First-principles data

According to r2SCAN, the (0 0 1) surface of BiCuO3 (space group P2_1/c, #14) (16.7 Å film) has an electron affinity of 4.88 eV.

At the vdW-DF3-opt1 level, the (11-20) surface of CsIBr2 (space group R-3m) (12.8 Å film) shows an electron affinity of 4.26 eV.

At the HSE06 level, the (0 1 0) surface of SSe2Zn3 (space group Cc, #9) (17.6 Å film) shows an electron affinity of 3.58 eV.

According to r2SCAN, the (1 0 0) surface of In2STe2 (space group Imm2, #44) (4.4 Å film) has an electron affinity of 3.82 eV.

According to HSE06, the (1 0 0) surface of AcNaPb2S4 (space group I4/mmm, #139) (14.8 Å film) has an electron affinity of 2.95 eV.

According to PBEsol, a slab model of the (001) surface of RbSe2Ti (about 8 Å thick (on the ordered crystal's own axes), with Te for the outermost Se) has an electron affinity of 4.04 eV.

At the r2SCAN+D3(BJ) level, a two-dimensional structure of Pt3S4SeTe (space group R3, #146) (1 layer) (remark: doubtful) shows an electron affinity of 3.97 eV.

At the rev-vdW-DF2 level, a two-dimensional structure of ordered Sb2S0.5Te2.5 (remark: doubtful) shows an electron affinity of 4.35 eV.

At the r2SCAN level, the (0 1 0) surface of CuSTeY (space group P2_1/c, #14) (11.0 Å film) shows an electron affinity of 4.60 eV.

At the PBEsol level, the (010) surface of TiWO5 (space group Cm) (7.6 Å film) shows an electron affinity of 4.91 eV.

At the r2SCAN level, the (0 1 0) surface of Li2O3Zr (space group Cmmm, #65) (19.0 Å film) shows an electron affinity of 2.10 eV.

According to PBEsol, the (1 0 0) surface of ordered CdS0.4Te0.6 (space group Imm2, #44) (8.8 Å film) has an electron affinity of 4.02 eV.

At the LDA level, a two-dimensional structure of BrSbTe (space group P3m1, #156) (3 layers) (remark: doubtful) shows an electron affinity of 6.19 eV.

According to rev-vdW-DF2, a two-dimensional structure of beta-ITe (2 layers) has an electron affinity of 5.03 eV.

At the r2SCAN+D3(BJ)-ATM level, the (0 1 0) surface of ordered Cs0.4Li0.6I (space group C2/m, #12) (9.3 Å film) shows an electron affinity of 1.48 eV.

At the TASK level, a two-dimensional structure of CdI2 (space group P-3m1, #164) (2 layers) shows an electron affinity of 3.24 eV.

At the HISS level, a (11-20) film of RbScS2 (about 10 Å thick) shows an electron affinity of 1.91 eV.

At the r2SCAN level, the (1 1 0) surface of ordered Sc0.5Al0.5N (space group P4/nmm, #129) (10.8 Å film) shows an electron affinity of 2.64 eV.

According to HSEsol, the (1 0 0) surface of Cs4HITe (space group I4mm, #107) (8.5 Å film) has an electron affinity of 1.57 eV.

According to HSE06, the (1 1 0) surface of Cs2F6FeRb (space group Fm-3m, #225) (9.7 Å film) has an electron affinity of 2.43 eV.

According to PBEsol+D3(BJ), the (0 1 0) surface of Cd2MgSTe2 (space group Cm, #8) (6.6 Å film) has an electron affinity of 3.44 eV.

According to r2SCAN+rVV10, the (010) surface of NaNiO2 (space group P21/c) (13.5 Å film) has an electron affinity of 3.82 eV.

At the PBEsol level, the (0 0 1) surface of GeN2Sr (space group P2_1/c, #14) (5.2 Å film) shows an electron affinity of 2.02 eV.

According to HSE12s, a sheet of TaMo3ReS10 (space group Cm) (1 layer) has an electron affinity of 4.70 eV.

At the LDA level, the (0 0 1) surface of O2Sn (space group Fd-3m, #227) (6.7 Å film) shows an electron affinity of 5.32 eV. Experimentally, O2Sn (P42/mnm) has an electron affinity of 4.8 eV.

According to PBEsol, the (0 0 1) surface of Ga4O8Si (space group C2/m, #12) (7.5 Å film) has an electron affinity of 5.66 eV.

According to HSE06, a two-dimensional structure of ordered Sn0.5Ge0.5Bi2Te4 (space group P2/m, #10) (2 layers) has an electron affinity of 4.19 eV.

At the r2SCAN+D4 level, the (1 0 0) surface of ordered ZnS0.2Se0.4Te0.4 (space group I-4m2, #119) (8.2 Å film) shows an electron affinity of 3.41 eV.

At the N12-SX level, a sheet of W2S2SeTe (space group Cm) (2 layers) (remark: doubtful) shows an electron affinity of 4.87 eV.

At the r2SCAN+D3(BJ) level, the (1 0 0) surface of Ag2S (space group P2_12_12_1, #19) (8.8 Å film) shows an electron affinity of 4.03 eV. Experiment gives Ag2S (P21/c) an electron affinity of 3.66 eV.

According to HSE06+D3(BJ), a sheet of Nb2Sn3S10 (space group C2/m) (2 layers) has an electron affinity of 5.54 eV.

According to vdW-DF2, the (1 1 0) surface of ClCsF (space group I4/mmm, #139) (12.0 Å film) has an electron affinity of 2.85 eV.